Simulation summary

Q: What does a mean-field microkinetic model on RPBE//rev-vdW-DF2 (worse than guessing on published processes) give for thermal ALD of Rh on Rh(100) using CpRh(C2H4)2 followed by HCOOH (doses: 10 Pa for 2 s then 100 Pa for 10 s, with 5 s purges) (remark: this model missed its lab check; the precursor already loosens a ligand as it lands; the model has no sink for the precursor's carbon, so any that stays limits growth; no growth of Rh, with solid C favoured; that may be false, as this functional puts deposition too far uphill)?
A: The net Rh growth per cycle (100 °C) is 0.00 atoms/nm², the net Rh growth per cycle (200 °C) is 0.00 atoms/nm², the net Rh growth per cycle (300 °C) is 0.00 atoms/nm² and the net Rh growth per cycle (400 °C) is 0.00 atoms/nm².

Task: estimate the collision-limit rate theory on r²SCAN-D4//ωB97X-D3(BJ) result for the reaction of Al(CH$_{3}$O)F$_{2}$ with CH$_{3}$OH to form Al(CH$_{3}$O)$_{2}$F and HF in the gas phase (remark: the same calculation in ωB97M-V missed its lab check on rates; no saddle was found, and the real rate may be far lower; the pair may be trapped as a complex).
Answer: log10 of an upper bound on the rate constant in cm³ molecule⁻¹ s⁻¹ (100 °C, high-pressure limit) -16.7, log10 of an upper bound on the rate constant in cm³ molecule⁻¹ s⁻¹ (200 °C, high-pressure limit) -15.4, log10 of an upper bound on the rate constant in cm³ molecule⁻¹ s⁻¹ (300 °C, high-pressure limit) -14.5 and log10 of an upper bound on the rate constant in cm³ molecule⁻¹ s⁻¹ (400 °C, high-pressure limit) -13.8

Task: estimate the r2SCAN result for the hydrogen interstitial adjacent to a vacant nitrogen site in β-Si$_{3}$N$_{4}$ (N site surrounded by 3 Si atoms averaging 1.74 Å away, m$_{tot}$(q = -1) = 1 μB, m$_{tot}$(q = -2) = 0 μB, q = -2 not in its ground-state configuration) (remark: one charge is never the lowest (negative U); such values missed their lab check).
Answer: relaxation energy (charge -1, from the geometry of charge -2) 1.03 eV, Huang Rhys factor (charge -1, from the geometry of charge -2) 18, effective phonon energy (charge -1, along the -1/-2 configuration coordinate) 50 meV, relaxation energy (charge -2, from the geometry of charge -1) 1.08 eV, Huang Rhys factor (charge -2, from the geometry of charge -1) 18 and effective phonon energy (charge -2, along the -1/-2 configuration coordinate) 54 meV

Q: What does harmonic transition-state theory on RPBE//rev-vdW-DF2 give for the surface reaction SiHCl$_{3}$* → SiHCl$_{2}$* + Cl* over MnP-structured RhSi(011), Si-terminated, axes b < a < c, with a preadsorbed F density of 10.1 per nm² (surface cell area 1.58 nm²) (remark: the layer has a lower arrangement that the search missed; the surface itself rearranges; counts from the reactant's rearranged layer; the top may be too high, as its layer is in a higher form than the reactant's; may include a further rebuilding of the surface)?
A: The log10 of the reaction probability per collision from the gas (300 °C, if the layer doesn't block it) is -34.1.

Q: What does rev-vdW-DF2 give for an ordered monolayer of C6H6O (R-OH → RO* + ½ H2, R = phenyl) on bare Ir(111) surface (4.49 × 10¹⁴ molecules/cm², 2 per cell) (remark: not checked against measurements; a thicker slab probably binds a little more strongly)?
A: The reaction energy per molecule (from the uncoated surface and the gas, negative if favourable) is -0.31 eV and the reaction energy per area (from the uncoated surface and the gas, negative if favourable) is -1.4 eV/nm².

Q: What does DD-RSH-CAM give for boron on the aluminum site in wurtzite AlN (space group No. 186)?
A: The transition level above valence band (+1/0) is 1.37 eV and the transition level below conduction band (+1/0) is 5.03 eV.

Q: What does r²SCAN+rVV10 give for the band of the Hf-O stretch of OH bonded to Hf (mixed with the bend of OH bonded to Hf; the lower in wavenumber of 2 such; 2 modes per cell) at the reacting site before the step Hf-O-H* + HfCl4 → Hf-O-HfCl3* + HCl (earlier: HfCl4 binds at O-H and loses Cl as HCl, then H2O replaces the grafted group's Cl with OH, releasing HCl (three times)) on OH-terminated α-cristobalite SiO$_{2}$(101) with 4.9 single Si-OH groups per nm² (cell area 1.6 nm²) (remark: not checked against measurements)?
A: The infrared intensity (per cell, field normal to the surface) is 13 km/mol.

Q: What does HSE06 on r²SCAN geometries give for a Ga atom (bonded to 4 O; 3.91 Å from the defect) at interstitial H (charge -1; as H on metal; nearest metals Ga at 1.5 Å, Ga at 2.6 Å, Ga at 2.7 Å, In at 2.8 Å and Ga at 3.1 Å) in indium gallium oxide (amorphous, 1 In per 5 Ga) (remark: such values missed their lab check; a learned potential made the glass; usually not the lowest form at this charge; includes a lasting rearrangement of the glass)?
A: The quadrupole coupling C_Q of ⁷¹Ga is 32.5 MHz.

Q: What does PW6B95-D3(BJ)//ωB97X-D3(BJ) give for the gas-phase abstraction PtCl2(CO)2 + GeH3 → PtCl(CO)2 + GeH3Cl (remark: the same calculation in ωB97M-V missed its lab check on activation energies; strong spin-orbit coupling is left out)?
A: The activation enthalpy at 298 K (from separated reactants, doublet path) is -38.5 kJ/mol.

Q: What does rev-vdW-DF2 give for the reaction SiH3CH3* → CH3* + SiH3* on Si-terminated TaSi2(10-12) precovered with 7.9 Br per nm² (1.53 nm² cell) (remark: this method missed its lab check on clean surfaces' barriers; the surface itself rearranges; an adsorbed state may be short-lived; the layer has a lower arrangement that the search missed; the layer rearranges into a higher form than its reference, and a lower one may exist; may include a further rebuilding of the surface)?
A: The activation barrier from the adsorbed reactant is 3.90 eV and the reverse activation barrier from the separately adsorbed products is 2.22 eV.

Q: What does r²SCAN+rVV10 give for a shorted metal-ferroelectric-metal structure of Pca2_1 Hf$_{0.5}$Zr$_{0.5}$O$_{2}$(001) with Ti-terminated TiN(111) as top and bottom electrodes (8 cation planes thick, ordered alloy, rock-salt TiN strained to fit the film, abrupt single-domain model, polarization counted from cubic fluorite, with 1/2 O removed and 1/2 N added for each outermost cation at its top interface, polarized away from the top interface) (remark: not checked against measurements; the film became distorted at an interface; the reference film became distorted at an interface)?
A: The shift of the top interface's electron barrier from the stoichiometric interface's is 0.19 eV.

Q: What does r²SCAN+rVV10 give for the band of the rock of GeH3 bonded to Si (mixed with the rock of GeH3 bonded to Ge; motion of the slab's own bonds; 2 modes per cell) at the reacting site after the step Ge2H6(g) → GeH3* + GeH3* (at neighbouring atoms of two dimers in one row (bare Si and bare Ge)) on Si(001)-(2×1):H surface (termination intact outside the sites involved) (cell area 2.4 nm²) (remark: not checked against measurements; the product may have lower forms)?
A: The infrared intensity (per cell, field normal to the surface) is 0.4 km/mol.

Q: What does r2SCAN give for vacancy-assisted zirconium migration in NbN (space group No. 187) (substitutional on the Nb site, paired with V_Nb) (remark: this method missed its lab check)?
A: The activation energy of diffusion at a fixed vacancy concentration is 2.70 eV.

Q: What does RPBE give for Ir substituting for Al at the coincidence interface of IrAl(110) with O-terminated α-quartz SiO2(0001) (one antisite atom per 1.27 nm², matched at 10:6 surface cells, rotated by 0°, SiO2 strained by 1.4% and -0.6%) (remark: not checked against measurements; an idealized interface, with no sites tried inside the SiO2; the partner has distorted)?
A: The segregation energy from a substitutional site in bulk IrAl (negative if bound) (most stable site) is -0.70 eV.

Q: What does PBEsol with a finer k-mesh on r²SCAN+rVV10 geometries give for a Pca2_1 Hf$_{0.5}$Zr$_{0.5}$O$_{2}$(001) ferroelectric capacitor with RuAl(110) top and bottom electrodes in short circuit (8 cation planes thick, ordered alloy, CsCl-type RuAl strained to fit the film, abrupt single-domain model, polarization counted from cubic fluorite, with 1/2 O removed and 1/2 N added for each outermost cation at its top interface, polarized toward the top interface) (remark: the same calculation in HSE06 missed its lab check)?
A: The electron barrier (interface that the polarization points away from) is 1.38 eV, the electron barrier (interface that the polarization points toward) is 1.43 eV, the hole barrier (interface that the polarization points away from) is 2.66 eV and the hole barrier (interface that the polarization points toward) is 2.61 eV.

Q: What does r²SCAN ΔSCF give for a Ga atom (neighbours O at 1.84, 1.88 and 1.92 Å; H at 1.53 Å; nearest metal In at 3.15 Å; 1.53 Å from the defect) at an O vacancy holding two H (charge 0; as two H on metals; the missing O was bonded to 1 In and 2 Ga; nearest metals Ga at 2.0 Å, Ga at 2.1 Å, In at 2.4 Å, In at 2.9 Å and Ga at 3.6 Å) in indium gallium oxide (amorphous, 2 In per 1 Ga) (remark: not checked against measurements; a learned potential made the glass)?
A: The core-level Ga 2p binding-energy shift (relative to its element's mean in the defect-free film) is -0.06 eV.